DFT results

Q: What does GGA-PBEsol give for lanthanum copper aluminum silicide (La3CuAl3Si2) (space group P-62m, hexagonal)?
A: The E_f is -0.6 eV per atom.

Task: estimate the r²SCAN result for the Au-Cu-Hg compound AuCu3Hg4 (space group P4/mmm, tetragonal) (remark: without LO-TO splitting).
Answer: maximum zone-center phonon frequency (no LO-TO splitting) 142 cm^-1

Q: What does BEEF-vdW give for the Al-Ru-Cu compound Al2RuCu (space group Fm-3m, cubic)?
A: The elastic constant C44 is 102.5 GPa, the ħω_p (directional average) is 6.311 eV, the ρ0λ averaged over transport directions is 9.040 10⁻¹⁶ Ω m² and the ν_VRH is 0.349.

Task: estimate the r2SCAN+rVV10 result for the Cr-Rh compound CrRh2 (space group Immm, orthorhombic) (on the lattice of MoRh2) (remark: doubtful).
Answer: net magnetization 0.6 Bohr magnetons per atom

Task: estimate the optB88-vdW result for the Ta-Nb-W-Zn compound TaNb3W2Zn2 (space group I4mm, tetragonal).
Answer: D(E) averaged from about 0.4 eV below to about 0.4 eV above EF 0.550 states/eV per atom

Task: estimate the r²SCAN result for HfTiSi2S8 (space group I-4m2) (-2.25% uniaxial strain along [100]).
Answer: lattice parameter c 7.372 angstrom, density 3.756 g cm⁻³, mean nearest-neighbor separation 2.181 angstrom, minimum distance from Ti to its nearest neighbors 2.510 angstrom, longest Ti–X distance (X = first-shell neighbor) 2.617 angstrom and average transverse strain 0.418 %

Task: estimate the GGA-PBEsol result for InGa3Al2Sb6 (space group C222).
Answer: cell volume per atom 30 Å3/atom

Q: What does r2SCAN+SOC give for scandium indium fluoride (Sc2InF7) (space group Cmmm, orthorhombic)?
A: The hole effective mass mh* harmonically averaged over directions is 2.995 m_e.

Task: estimate the optB88-vdW result for S2Se2TaW (space group P3m1, trigonal).
Answer: computed band gap 0.0 eV

Task: estimate the GGA-PBEsol result for GeLa2MoO8 (space group I-4, tetragonal) (+2.4% biaxial strain in the (001) plane).
Answer: softest optical mode frequency at q = 0 (negative if unstable) 85.86 cm^-1, direction-averaged optical dielectric constant 4.732, static refractive index n(0) averaged over directions 2.175 and optical anisotropy Δn (ne − no) -0.059

Q: What does DFT-LDA give for indium gallium aluminum arsenide (InGa2AlAs4) (space group R3m, rhombohedral)?
A: The computed band gap is 0.0 eV.

Task: estimate the r²SCAN result for ordered W0.75Mo0.25N (space group P3m1, trigonal).
Answer: D(E) averaged from about 0.2 eV below to about 0.2 eV above EF 0.619 states/eV per atom

Q: What does r2SCAN-L give for the Ti-Co-Pt-Al compound TiCoPtAl (space group I-4m2, tetragonal)?
A: The average Fermi velocity is 2.419 10⁵ m/s.

Task: estimate the rev-vdW-DF2 result for the Sc-Pt-Pd compound ScPtPd2 (space group P4/mmm, tetragonal).
Answer: softest optical mode frequency at q = 0 (negative if unstable) 124.6 cm^-1

Q: What does HSE06+D3 give for BrFIIn (space group R3m, rhombohedral)?
A: The computed band gap is 1.7 eV.

Q: What does GGA-PBEsol give for AsNb2P3Ta2 (space group Pmm2, orthorhombic)?
A: The computed band gap is 0.0 eV.

Task: estimate the r²SCAN result for Mn6InGaC2 (space group Fm-3m) (+1% uniaxial strain along [001]).
Answer: cell volume per atom 13 Å3/atom

Task: estimate the MACE-MPA-0 (machine-learned potential) result for MoNi3 (space group Pm-3n).
Answer: E_f 0.0 eV per atom

Task: estimate the HSEsol result for the Co-Fe-Pd compound Co2FePd5 (space group I4/mmm, tetragonal).
Answer: computed band gap 0.0 eV

Q: What does LAK give for GeHf2O8Sn (space group Cmm2, orthorhombic) (remark: doubtful: it includes the strain energy of another functional's geometry)?
A: The E_f is -2.9 eV per atom.

Task: estimate the GGA-PBEsol result for barium ruthenium tantalum oxide (Ba2RuTaO6) (space group Fm-3m, cubic).
Answer: net magnetization 0.1 Bohr magnetons per atom

Task: estimate the DFT-LDA result for lanthanum yttrium thallium sulfide (LaYTl2S4) (space group P2/m, monoclinic) (+1.6% biaxial strain in the (001) plane).
Answer: cell volume per atom 26 Å3/atom

Q: What does GGA-PBEsol give for the Cd-La-Zn-In compound CdLaZnIn2 (space group I4mm, tetragonal)?
A: The product of resistivity and electron mean free path in the ab plane is 20.45 10⁻¹⁶ Ω m², the ρ × λ parallel to the c axis is 47.39 10⁻¹⁶ Ω m², the ν_VRH is 0.269, the polycrystalline P-wave velocity is 3.865 km s⁻¹, the speed of sound (shear waves, polycrystal) is 2.174 km s⁻¹ and the Debye temperature from elastic constants is 251.3 K.

Task: estimate the vdW-DF-cx result for Sc2LaNi (space group P4mm).
Answer: E_f -0.1 eV per atom

Task: estimate the optB86b-vdW result for Ge2OSb2 (space group Cmc2_1, orthorhombic) (remark: doubtful: it relaxed to a cell whose proportions differ from the given one's by over 8%).
Answer: cell volume per atom 24 Å3/atom

Task: estimate the DD-PBE0 result for cesium gallium selenide (CsGaSe2) (space group C2, monoclinic).
Answer: computed smallest direct gap 4.346 eV

Q: What does r2SCAN+D3(BJ)-ATM give for ScCd2BiO6 (space group R3) (on the lattice of ScZn2BiO6)?
A: The static dielectric constant ε0 is 15.

Q: What does PET-MAD-S 1.6 (machine-learned potential) give for Br4Cs4FrH (space group I4/m, tetragonal) (remark: without LO-TO splitting)?
A: The maximum zone-center phonon frequency (no LO-TO splitting) is 391 cm^-1.

Task: estimate the GGA-PBEsol result for ordered In0.6Al0.4P (space group I-4m2, tetragonal).
Answer: softest optical mode frequency at q = 0 (negative if unstable) 55.49 cm^-1

Task: estimate the GGA-PBEsol result for CLaN2O2Y (space group P3m1, trigonal) (at 5 GPa) (remark: without LO-TO splitting).
Answer: maximum zone-center phonon frequency (no LO-TO splitting) 2124 cm^-1

Q: What does r²SCAN give for Cu2MnGeS4 (space group I-4)?
A: The net magnetization is 0.0 Bohr magnetons per atom.

Task: estimate the r²SCAN result for lutetium carbide (LuC8) (space group P6/mmm, hexagonal).
Answer: E_f 0.0 eV per atom